Simulation summary

formula & case & functional & remark & result \\
\hline
uncharged 180° domain wall in SnS-type SiS monolayer & started between two rows, two walls per 6 cells & DFT (PBEsol) & not checked against measurements; the wall may be at a saddle, and functionals differ widely & domain wall energy (negative if stripe domains are favored) 196.05 meV/Å; maximum polar displacement between domain walls normalized to the single-domain value 0.99 \\
uncharged 180° domain wall in an SnS-type monolayer of PbGeTe$_2$ (Ge and Te above, Pb and Te below) & started on a row with an upper metal, two walls per 10 cells & r2SCAN+rVV10 & not checked against measurements; the wall may be at a saddle, and functionals differ widely & domain wall energy (negative if stripe domains are favored) 55.61 meV/Å; wall width w from the largest gradient between rows 6.3 Å; maximum polar displacement between domain walls normalized to the single-domain value 1.15 \\